Calculations on lanthanum nickel silicide (LaNi4Si2) (I4/mcm, No. 140) with PBEsol yield a ΔHf of -0.64 eV atom⁻¹.

With PBEsol, we obtain for the (10-10) surface of zirconium osmium arsenide (ZrOsAs) (P-62m, No. 189) (22.7 Å thick film) a vacuum work function of 3.79 eV.

Calculations on the Li-Nb-Fe-Sn compound LiNbFeSn (F-43m, No. 216) with PBEsol yield a theoretical Eg (direct) of 1.327 eV.

Calculations on the (001) surface of strontium niobium nitride (Sr2NbN3) (C2/c, No. 15) (12.5 Å thick film) with TASK yield an electron affinity of 0.73 eV.

With PBEsol, we obtain for the ordered Hf0.5Zr0.25Ti0.25N (11-20) surface (P3m1, No. 156) (7.7 Å thick film) a D(E) averaged from about 0.2 eV below to about 0.2 eV above EF of 0.573 states/eV per atom.

Calculations on the point defect Va_Se[0] in YScCSe (P6_3mc, No. 186) (32-atom supercell) with r2SCAN+SOC yield a D(E) averaged from about 0.4 eV below to about 0.4 eV above EF of 0.238 states/eV per atom.

With LDA, we obtain for a thin film exposing the (100) face of V-Rh compound VRh8 (thickness ≈ 8 Å, indexed as {110} in the underlying cubic cell, Ni substituted for the outermost Rh) a D(E) averaged from about 0.2 eV below to about 0.2 eV above EF of 1.582 states/eV per atom and a largest atomic spin magnetic moment of 0.017 μ_B.

With r2SCAN+rVV10, we obtain for the (11-20) surface of chromium aluminum fluoride (CrAlF6) (R-3, No. 148) (5.0 Å thick film) a VBM depth below vacuum of 8.42 eV.

Calculations on a thin film exposing the (10-10) face of Au-Pd-In-Sn compound AuPd2InSn2 (around 12 Å in thickness, indices relative to the ordered structure's axes, outermost Sn exchanged for Bi) with HSE06 yield a D(E) averaged from about 0.2 eV below to about 0.2 eV above EF of 0.259 states/eV per atom.

With optB88-vdW, we obtain for the (010) surface of yttrium palladium germanide (Y2PdGe) (P2_1/m, No. 11) (12.8 Å thick film) (remark: doubtful: it includes the strain energy of another functional's geometry) an E_surf of 1.37 J/m2.

Calculations on the point defect C_i[0] in Y6GaAs2Se3 (C2/m, No. 12) (36-atom supercell) with HSE03 yield a D(E) averaged from about 0.4 eV below to about 0.4 eV above EF of 0.226 states/eV per atom.

Calculations on the point defect Sb_Si in cobalt silicide (Co7Si) (Fm-3m, No. 225) (1 out of 4) with HSE06 yield a D(E) averaged from about 0.4 eV below to about 0.4 eV above EF of 0.236 states/eV per atom, a degree of spin polarisation around EF of 22.22 % and a largest atomic spin magnetic moment of 1.752 μ_B.